Compound, System, Theory, Remark, Thermodynamic energy threshold E_thr at 0 K [eV]
gas-phase dissociative ionization e⁻ + P(OEt)3 → P(OEt)2 + OEt⁺ (rearranged) + 2 e⁻, -, PBE0-D3(BJ)//ωB97X-D3(BJ), not checked against measurements, 10.10
ionizing collision of an electron with a free FeOCl₂ molecule producing FeOCl + Cl⁺ + 2e, -, CCSD(T)//ωB97X-D3(BJ), not checked against measurements; some of this molecule's thresholds have a large triples correction; a ground state's spin is unsure, 15.20
the gas-phase ion-pair formation e⁻ + RhCp(SMe2) → RhCp⁻ + Me2S⁺ + e⁻, -, ωB97M-V//ωB97X-D3(BJ), not checked against measurements; a ground state's spin is unsure, 9.28
ionizing collision of an electron with a free TiCl(OH)₂ molecule producing Ti(OH)₂ + Cl⁺ + 2e, -, ωB97M-V//ωB97X-D3(BJ), not checked against measurements, 17.83
the gas-phase dissociative ionization e⁻ + SbO(OH) → Sb(OH)⁺ + O + 2 e⁻, -, ωB97M-V//ωB97X-D3(BJ), not checked against measurements, 12.64
the gas-phase ion-pair formation e⁻ + AlH(OH2) → AlH⁻ + H2O⁺ + e⁻, -, r²SCAN-D4//ωB97X-D3(BJ), not checked against measurements; a structure keeps a stray imaginary mode, 12.37
gas-phase dissociative electron attachment e⁻ + MoCl(PMe3) → Mo(PMe3)⁻ + Cl, -, PBE0-D3(BJ)//ωB97X-D3(BJ), not checked against measurements, 4.97
dissociative electron attachment to gas-phase ZrH₂Cl yielding H⁻ and ZrHCl, -, PBE0-D3(BJ)//ωB97X-D3(BJ), not checked against measurements; a structure keeps a stray imaginary mode, 2.38
gas-phase dissociative ionization e⁻ + Ti(OiPr) → Ti⁺ + OiPr + 2 e⁻, -, CCSD(T)//ωB97X-D3(BJ), not checked against measurements; a ground state's spin is unsure, 11.09
gas-phase dissociative electron attachment e⁻ + IrCp(CO)(py) → Ir(CO)(py) + Cp⁻, py: pyridine, r²SCAN-D4//ωB97X-D3(BJ), not checked against measurements, 1.36
gas-phase ion-pair formation e⁻ + Rh(EtCp)(CO) → Rh(EtCp)⁻ + CO⁺ + e⁻, -, B2GP-PLYP-D3(BJ)//ωB97X-D3(BJ), not checked against measurements; a ground state's spin is unsure, 15.82
the gas-phase ion-pair formation e⁻ + IrCp(N2) → IrCp⁻ + N2⁺ + e⁻, -, PBE0-D3(BJ)//ωB97X-D3(BJ), not checked against measurements, 16.31
polar dissociation of an isolated Pt(O₂CH)₂ molecule to Pt(O₂CH)⁺ and O₂CH⁻ by electron impact, -, B2GP-PLYP-D3(BJ)//ωB97X-D3(BJ), not checked against measurements, 9.77
dissociative ionization of gas-phase HfF₄(AsH₃) by electron impact to give HfF₃(AsH₃)⁺ + F + 2e⁻, -, ωB97M-V//ωB97X-D3(BJ), not checked against measurements, 13.09
gas-phase dissociative electron attachment e⁻ + Ir(acac) → Ir⁻ + acac, acac: acetylacetonato, PBE0-D3(BJ)//ωB97X-D3(BJ), not checked against measurements, 1.73
gas-phase dissociative ionization e⁻ + TiCpCl3 → TiCpCl2⁺ + Cl + 2 e⁻, -, r²SCAN-D4//ωB97X-D3(BJ), not checked against measurements, 11.40
gas-phase dissociative electron attachment e⁻ + Mo(NtBu)(NH2)2 → Mo(NH2)2 + NtBu⁻, -, B2GP-PLYP-D3(BJ)//ωB97X-D3(BJ), not checked against measurements; a ground state's spin is unsure, 4.74
the gas-phase dissociative electron attachment e⁻ + TiCp2 → TiCp + Cp⁻, -, B2GP-PLYP-D3(BJ)//ωB97X-D3(BJ), not checked against measurements; a ground state's spin is unsure, 3.06
gas-phase dissociative ionization e⁻ + YCl2(OiPr) → YCl2⁺ + OiPr + 2 e⁻, -, B2GP-PLYP-D3(BJ)//ωB97X-D3(BJ), not checked against measurements, 11.77
gas-phase dissociative ionization e⁻ + Nb(NtBu)Br2 → Nb(NtBu)Br + Br⁺ + 2 e⁻, -, PBE0-D3(BJ)//ωB97X-D3(BJ), not checked against measurements, 16.02
the gas-phase dissociative ionization e⁻ + CoCl2(PMe3) → CoCl2 + PMe3⁺ + 2 e⁻, -, r²SCAN-D4//ωB97X-D3(BJ), not checked against measurements, 8.99
gas-phase ion-pair formation e⁻ + Nb(NtBu)F3 → NbF3⁻ + NtBu⁺ (rearranged) + e⁻, -, PBE0-D3(BJ)//ωB97X-D3(BJ), not checked against measurements; a ground state's spin is unsure, 10.53
the gas-phase dissociative electron attachment e⁻ + SF4Cl → SF3Cl⁻ + F, -, ωB97M-V//ωB97X-D3(BJ), not checked against measurements, -0.41
Si⁻ formation from gaseous Si(CF₃) by electron attachment with loss of neutral CF₃, -, B2GP-PLYP-D3(BJ)//ωB97X-D3(BJ), not checked against measurements, 1.50
gas-phase dissociative electron attachment e⁻ + ZnEt2(thf) → ZnEt(thf)⁻ (as loosely held pieces) + C2H5, thf: tetrahydrofuran, B2GP-PLYP-D3(BJ)//ωB97X-D3(BJ), not checked against measurements, 2.11
dissociative ionization of gas-phase WCl₅(NH₂) by electron impact to give WCl₄(NH₂)⁺ + Cl + 2e⁻, -, ωB97M-V//ωB97X-D3(BJ), not checked against measurements, 10.22
the gas-phase dissociative electron attachment e⁻ + GaMe2(OH2) → GaMe(OH2)⁻ (as loosely held pieces) + CH3, -, PBE0-D3(BJ)//ωB97X-D3(BJ), not checked against measurements, 1.38
gas-phase dissociative electron attachment e⁻ + Si(OH)2(OMe)2 → Si(OH)(OMe)2 + OH⁻, -, ωB97M-V//ωB97X-D3(BJ), not checked against measurements, 4.22
the gas-phase ion-pair formation e⁻ + OH → O⁻ + H⁺ + e⁻, -, B2GP-PLYP-D3(BJ)//ωB97X-D3(BJ), not checked against measurements, 16.47
ionizing collision of an electron with a free AlCl₂(OSiH₃) molecule producing AlCl(OSiH₃) + Cl⁺ + 2e, -, ωB97M-V//ωB97X-D3(BJ), not checked against measurements, 18.07
the gas-phase ion-pair formation e⁻ + GeMeBr3 → GeMeBr2⁺ + Br⁻ + e⁻, -, CCSD(T)//ωB97X-D3(BJ), not checked against measurements, 7.56
gas-phase dissociative ionization e⁻ + Ti(C5Me5)(OMe) → Ti(C5Me5) + OCH3⁺ (rearranged) + 2 e⁻, -, PBE0-D3(BJ)//ωB97X-D3(BJ), not checked against measurements; a ground state's spin is unsure, 12.19